compound & symmetry & case & method & remark & result \\
\hline
In3Al3PAs5 & Pm & point defect Si_As (site 3 of 5), on 1 of 10 sublattice sites & r2SCAN+rVV10 & - & energy of substitution 1.78 eV \\
Sc5Ir3 & P63/mcm & neutral point defect H_i, 32 atoms/cell & r²SCAN & - & maximum host-atom displacement Δr_max 0.112 Å \\
RbBrF & I4/mmm & - & SevenNet-l3i5 (machine-learned potential) & - & stiffness matrix element C44 4.30 GPa; Poisson's ratio ν_H in the Hill approximation 0.325; longitudinal wave velocity of the polycrystalline aggregate 2.794 km s⁻¹; shear sound speed (polycrystalline) 1.423 km s⁻¹; Debye temperature derived from elastic moduli 155.3 K \\
Ba2Mg2Ga & C2/c & - & r2SCAN+SOC & - & near-Fermi-level density of states (DOS, window half-width ≈ 0.4 eV) 0.626 states/eV per atom \\
(1 1 0)-oriented Ta3MoN4 surface & P2/m & d_slab = 7.5 Å & HSE & - & calculated E_g 0.00 eV \\
Bi2OS2 & - & two-dimensional structure & mBEEF & - & E_vac − E_VBM 5.73 eV \\
(1 1 0)-oriented LiTlSe2 surface & I-42d & d_slab = 6.3 Å & sX-LDA & - & calculated smallest direct gap 1.777 eV \\
(0 0 1)-oriented Nb2Mo surface & I4/mmm & d_slab = 14.6 Å & LDA & doubtful: it includes the strain energy of another functional's geometry & γ_surf 2.97 J/m² \\
Ti2Co3Ge & P63/mmc & (10-10) surface, 4.2 Å film & r²SCAN & - & γ_surf 2.74 J/m² \\
CuO & P42/mmc & Br substituting for O, 1 in 16 & HSE & - & energy of substitution 1.66 eV \\
ScHfPt4In2 & P-6m2 & point defect W_Hf, on 1 of 4 sublattice sites & rev-vdW-DF2 & - & near-Fermi-level density of states (DOS, window half-width ≈ 0.4 eV) 0.507 states/eV per atom \\
(1 1 0)-oriented YSc2InN4 surface & Imma & d_slab = 6.9 Å & GGA-PBEsol & - & γ_surf 1.10 J/m² \\
(11-20)-oriented LaPt4CuGa2 surface & R-3m & d_slab = 8.5 Å & rev-vdW-DF2 & - & workfunction 4.65 eV \\
(1 0 0)-oriented CsAlTe2 surface & I4/mcm & d_slab = 4.5 Å & HSE & - & calculated E_g 3.08 eV \\
(0 0 1)-oriented BaScAuTe3 surface & P21/m & d_slab = 9.6 Å & mBEEF & - & E_vac − E_VBM 5.00 eV \\
Au5Cu3 & P4/mmm & (110) surface, 8.0 Å film & HSE & doubtful: it includes the strain energy of another functional's geometry & γ_surf 1.10 J/m² \\
(11-20)-oriented MgAgCl3 surface & R-3 & d_slab = 9.7 Å & GGA-PBEsol & - & γ_surf 0.22 J/m² \\
(1 1 0)-oriented Ti2NiAu surface & P4mm & d_slab = 4.5 Å & HISS & doubtful: it includes the strain energy of another functional's geometry & γ_surf 1.73 J/m² \\
Pd5CuAl6 & P2/m & neutral point defect O_i, 24 atoms/cell & vdW-DF-cx & - & near-Fermi-level density of states (DOS, window half-width ≈ 0.4 eV) 0.255 states/eV per atom \\
KHSe3 & P-1 & - & BEEF-vdW & doubtful: it includes the strain energy of another functional's geometry & E_f -0.34 eV per atom \\
CdHg2SSe2 & Cmc21 & - & r²SCAN & - & V/N 28.2 Å³ per atom \\
CuAg3Zn2Ge2Se8 & C2 & - & PET-OMat-S (machine-learned potential) & - & VRH shear modulus G 18.84 GPa; VRH Young's modulus 50.34 GPa; highest phonon frequency at q = 0 for the cell used in the calculation 250.3 1/cm; mixing energy relative to Ag2ZnGeSe4 and Cu2ZnGeSe4 in the I-42m structure 7.332 meV atom⁻¹; Poisson's ratio ν_H in the Hill approximation 0.336; longitudinal wave velocity of the polycrystalline aggregate 3.762 km s⁻¹ \\
(1 0 0)-oriented In2SnMoO8 surface & Cmmm & d_slab = 10.0 Å & r²SCAN & - & workfunction 7.56 eV \\
(1 0 0)-oriented YScGa surface & P4/nmm & d_slab = 8.5 Å & HSE & - & calculated E_g 0.00 eV \\
Li2Ag2TiS4 & I-42m & point defect Zr_Ti, on 1 of 4 sublattice sites & HSE & - & calculated widest DOS gap near the Fermi level E_F 2.529 eV; calculated E_gap (HOMO-LUMO) 2.529 eV \\
MnAl & Pm-3m & point defect W_Al, doped with 25% tungsten & LDA & - & near-Fermi-level density of states (DOS, window half-width ≈ 0.4 eV) 0.933 states/eV per atom; spin polarisation in the vicinity of the Fermi level -61.46 %; total spin magnetic moment of the cell 4.822 μ_B; maximum local spin moment 1.220 μ_B \\
(1 1 0)-oriented Au4Ag surface & C2/m & d_slab = 3.4 Å & r2SCAN+SOC & doubtful: it includes the strain energy of another functional's geometry & γ_surf 1.20 J/m² \\
(1 0 0)-oriented CaAuBiSe3 surface & P21/m & d_slab = 15.1 Å & PBEsol+D3 & - & CBM depth below vacuum 4.33 eV \\
SrCo2Ga2 & I4/mmm & (100) surface, 8.3 Å film & GGA-PBEsol & - & magnetic moment 0.30 μB/atom \\
Hf2ZrTaFe8 & P3m1 & point defect Y_Hf (next to 12 Fe, 3 Hf and 1 Ta), doped with 25% yttrium & PBEsol+DMFT & - & largest lasting magnetic moment of any d shell in the paramagnetic regime 1.054 μ_B; largest equal-time local magnetic moment of any d shell 2.086 μ_B \\
Pt4Se3S & Pm-3m & - & GGA-PBEsol & doubtful: the cell and its end members may not have kept one structure & mixing energy relative to PtS and PtSe in the Fm-3m structure 25.62 meV atom⁻¹ \\
MgCoNi2C & P4/mmm & neutral point defect Co_Ni, 30-atom supercell, referenced to the pure elements & HSE & doubtful: it includes the strain energy of another functional's geometry & defect formation enthalpy ΔH_f 0.77 eV \\